Simulation summary

ZnSi₅ (space group Cmmm); PBEsol+D3(BJ); DOS within ~0.2 eV of EF: 0.402 states/eV per atom
zinc monoxide (space group F4̄3m); DFT-PBEsol (remark: doubtful); optical transition energy (median): 4.831 eV
Ga₃Al₅N₇Sb (space group P3m1); vdW-DF2; DOS within ~0.4 eV of EF: 0.081 states/eV per atom
ZrVW (space group Imma); optB86b-vdW; formation energy per atom: -0.09 eV atom⁻¹